First-principles data

Calculations on Zn2AuInTe4 (I-4) with r2SCAN yield a density of 6.42 g/cm³, an energy above competing phases of 27 meV/atom and a cohesive energy of 2.65 eV/atom.
Calculations on O20SbV7 (P1, No. 1) with r2SCAN+rVV10 yield a density of 3.74 g/cm³, an energy above competing phases of 35 meV/atom and a cohesive energy of 5.72 eV/atom.
With r2SCAN+rVV10, we obtain for hexagonal Cu3P a density of 7.58 g/cm³, an energy above competing phases of 43 meV/atom, a cohesive energy of 4.03 eV/atom and a states at Fermi level of 0.08 per eV per atom. Experimentally, it has a density of 7.147 g/cm³.
Calculations on LaNO4SiTi (Cc, No. 9) with r2SCAN+rVV10 yield a density of 4.94 g/cm³, an energy above competing phases of 158 meV/atom and a cohesive energy of 6.75 eV/atom.
Calculations on BaCaMgN4W (I-4, No. 82) with r2SCAN yield a density of 5.78 g/cm³, an energy above competing phases of 64 meV/atom and a cohesive energy of 5.23 eV/atom.
Calculations on BiNb3SbTe5 (Fmm2, No. 42) with r2SCAN+rVV10 yield a density of 8.52 g/cm³, an energy above competing phases of 13 meV/atom and a cohesive energy of 4.27 eV/atom.
Calculations on AgIn5Te8 (P-42m, No. 111) with r2SCAN+rVV10 yield a density of 5.76 g/cm³, an energy above competing phases of -4 meV/atom and a cohesive energy of 2.98 eV/atom.
Calculations on LaTa3O9 (Pmmm) with r2SCAN yield a density of 7.48 g/cm³, an energy above competing phases of 9 meV/atom and a cohesive energy of 7.41 eV/atom.
Calculations on 2H-CuScO2 (P63/mmc) with r2SCAN yield a density of 4.59 g/cm³, an energy above competing phases of 12 meV/atom and a cohesive energy of 5.99 eV/atom.
Calculations on ordered W0.5Mo0.5N2 (P-6m2, No. 187) with r2SCAN yield a density of 9.82 g/cm³, an energy above competing phases of 69 meV/atom and a cohesive energy of 5.84 eV/atom.
Calculations on ordered Hg0.5Cd0.5Te (I-42d, No. 122) with r2SCAN+rVV10 yield a density of 6.81 g/cm³, an energy above competing phases of 5 meV/atom and a cohesive energy of 2.10 eV/atom.
With r2SCAN+rVV10, we obtain for Ir2Te5 (Pbcn, No. 60) a density of 10.08 g/cm³, an energy above competing phases of 47 meV/atom, a cohesive energy of 4.22 eV/atom and a states at Fermi level of 0.32 per eV per atom.